Simulation summary

r2SCAN+U run on Ni3VO5 (P-1) finished: volumetric mass density = 5.68 g/cm³, signed distance to the hull of all other phases (positive above) = 34 meV atom⁻¹
r2SCAN+U run on TiCu3Ca4O9 (#46) finished: volumetric mass density = 4.29 g/cm³, signed distance to the hull of all other phases (positive above) = 55 meV atom⁻¹
DFT-r2SCAN run on Li7O2 (Pmmn) finished: volumetric mass density = 1.15 g/cm³, signed distance to the hull of all other phases (positive above) = 53 meV atom⁻¹, E_coh = 3.13 eV per atom, DOS at the Fermi level = 0.14 per eV per atom
DFT-r2SCAN run on NiMnYGe2 (#129) finished: volumetric mass density = 6.78 g/cm³, signed distance to the hull of all other phases (positive above) = -11 meV atom⁻¹, E_coh = 4.62 eV per atom, DOS at the Fermi level = 0.37 per eV per atom
DFT-r2SCAN run on Ta2ReOs (Fm-3m) finished: volumetric mass density = 19.12 g/cm³, signed distance to the hull of all other phases (positive above) = 28 meV atom⁻¹, E_coh = 8.32 eV per atom, DOS at the Fermi level = 0.61 per eV per atom
r2SCAN+rVV10 run on AcSbS3 (#14) finished: volumetric mass density = 5.80 g/cm³, signed distance to the hull of all other phases (positive above) = -49 meV atom⁻¹, E_coh = 4.66 eV per atom
r2SCAN+rVV10 run on W2Te3 (#129) finished: volumetric mass density = 9.61 g/cm³, signed distance to the hull of all other phases (positive above) = 348 meV atom⁻¹, E_coh = 4.62 eV per atom, DOS at the Fermi level = 0.67 per eV per atom
DFT-r2SCAN run on RhSr2Se3F (#12) finished: volumetric mass density = 5.37 g/cm³, signed distance to the hull of all other phases (positive above) = 192 meV atom⁻¹, E_coh = 4.42 eV per atom
r2SCAN+U run on V5Mn6Mg9O20 (#119) finished: volumetric mass density = 4.64 g/cm³, signed distance to the hull of all other phases (positive above) = 52 meV atom⁻¹
DFT-r2SCAN run on RuTaO5 (Pbam) finished: volumetric mass density = 7.14 g/cm³, signed distance to the hull of all other phases (positive above) = 99 meV atom⁻¹, E_coh = 6.03 eV per atom
DFT-r2SCAN run on Cr3RbO8 (#12) finished: volumetric mass density = 3.28 g/cm³, E_coh = 4.89 eV per atom
r2SCAN+rVV10 run on Nb2SiO7 (#4), NSP calculation finished: volumetric mass density = 4.09 g/cm³, E_coh = 6.77 eV per atom
r2SCAN+D4 run on C26H26O2N10S14 (P-1) finished: volumetric mass density = 1.66 g/cm³, signed distance to the hull of all other phases (positive above) = 288 meV atom⁻¹
r2SCAN+rVV10 run on NiSb2Te5 (#143) finished: volumetric mass density = 6.59 g/cm³, signed distance to the hull of all other phases (positive above) = 49 meV atom⁻¹, E_coh = 3.00 eV per atom, DOS at the Fermi level = 0.24 per eV per atom
r2SCAN+rVV10 run on Ir2NiS4 (#227) finished: volumetric mass density = 8.29 g/cm³, E_coh = 5.11 eV per atom, DOS at the Fermi level = 0.535 per eV per atom
r2SCAN+rVV10 run on SnHf2O6 (#14) finished: volumetric mass density = 9.10 g/cm³, signed distance to the hull of all other phases (positive above) = 30 meV atom⁻¹, E_coh = 6.97 eV per atom
r2SCAN+U run on AlNiCu4Li2Cs4F24 (#10) finished: volumetric mass density = 4.35 g/cm³
DFT-r2SCAN run on Ru4C (#194) finished: volumetric mass density = 11.50 g/cm³, signed distance to the hull of all other phases (positive above) = 184 meV atom⁻¹, E_coh = 6.38 eV per atom, DOS at the Fermi level = 0.65 per eV per atom
r2SCAN+rVV10 run on NbSnF6 (#14) finished: volumetric mass density = 4.68 g/cm³, signed distance to the hull of all other phases (positive above) = -8 meV atom⁻¹, E_coh = 4.95 eV per atom
r2SCAN+U+rVV10 run on MoVF8 (#12) finished: volumetric mass density = 3.25 g/cm³, signed distance to the hull of all other phases (positive above) = 21 meV atom⁻¹
DFT-r2SCAN run on Hf2Mn4CuGa2C3 (Cmcm) finished: volumetric mass density = 9.23 g/cm³, signed distance to the hull of all other phases (positive above) = 96 meV atom⁻¹, E_coh = 5.22 eV per atom, DOS at the Fermi level = 0.47 per eV per atom
DFT-r2SCAN run on TiNbCrMnNi (P21/m) finished: volumetric mass density = 7.36 g/cm³, signed distance to the hull of all other phases (positive above) = 62 meV atom⁻¹, E_coh = 4.61 eV per atom, DOS at the Fermi level = 0.50 per eV per atom
r2SCAN+rVV10 run on Sc2SbS5 (#2) finished: volumetric mass density = 3.26 g/cm³, signed distance to the hull of all other phases (positive above) = 97 meV atom⁻¹, E_coh = 4.71 eV per atom
DFT-r2SCAN run on FeCoBa4N4 (#176) finished: volumetric mass density = 5.16 g/cm³, signed distance to the hull of all other phases (positive above) = 122 meV atom⁻¹, E_coh = 4.23 eV per atom
r2SCAN+U run on Fe2Cu20O13 (#5) finished: volumetric mass density = 5.67 g/cm³, signed distance to the hull of all other phases (positive above) = 37 meV atom⁻¹
r2SCAN+rVV10 run on TeSeO (#4) finished: volumetric mass density = 5.19 g/cm³, signed distance to the hull of all other phases (positive above) = 44 meV atom⁻¹, E_coh = 3.21 eV per atom
DFT-r2SCAN run on WTaNaN4 (#31) finished: volumetric mass density = 7.20 g/cm³, signed distance to the hull of all other phases (positive above) = 45 meV atom⁻¹, E_coh = 5.96 eV per atom
DFT-r2SCAN run on NbLi3O3 (#6) finished: volumetric mass density = 4.34 g/cm³, signed distance to the hull of all other phases (positive above) = 61 meV atom⁻¹, E_coh = 5.09 eV per atom
r2SCAN+U run on ferric titanate (#12) finished: volumetric mass density = 3.96 g/cm³, signed distance to the hull of all other phases (positive above) = 66 meV atom⁻¹; vs experiment: Fe2TiO5 (pseudobrookite, Cmcm): density = 4.39 g/cm³
r2SCAN+U run on Mg2Y2O5 (#2), NSP calculation finished: volumetric mass density = 4.54 g/cm³
DFT-r2SCAN run on Na2Si (#227) finished: volumetric mass density = 1.49 g/cm³, signed distance to the hull of all other phases (positive above) = 89 meV atom⁻¹, E_coh = 2.24 eV per atom, DOS at the Fermi level = 0.07 per eV per atom
r2SCAN+rVV10 run on boron trifluoride (#14) finished: volumetric mass density = 2.26 g/cm³, signed distance to the hull of all other phases (positive above) = -1086 meV atom⁻¹, E_coh = 5.22 eV per atom; vs experiment: BF3 (phase not stated): density = 1.87 g/cm³ (143 K, solid, relative density)